Calculated properties

crystal & system & theory & remark & interatomic distance of the Cl-Ti bond (adsorbate to substrate) [Å] & z − z(top heavy atom of the adsorbate-free surface) [Å] \\
\hline
clean TiN(100) surface & Cl atom (bonded to Ti of the surface) of the adsorbed product of the step MoO2Cl2 → MoO2Cl* + Cl*, adsorption density 0.86 nm⁻² & r²SCAN+rVV10 & the product may have lower forms & 2.32 & 2.4 \\